First-principles data

According to GGA-PBEsol, Ag4Hg2Sn2SOTe6 in Cm, No. 8 has a ΔE_mix vs. Cm Ag2HgSnSTe3 and Cm Ag2HgSnOTe3 of 3.399 meV atom⁻¹.